First-principles data

Crystal, Symmetry, System, Theory, Remark, "Mo impurity formation energy in the Nb-rich limit, referenced to bulk Mo [eV]", "Mo impurity formation energy in the Al-rich limit, referenced to bulk Mo [eV]"
NbAl3, I4/mmm, "Mo on Nb's site, rich limits set by the pure elements or spontaneous vacancies, ignoring other compounds", PBEsol on r2SCAN geometries, not checked against measurements, 0.47, -1.23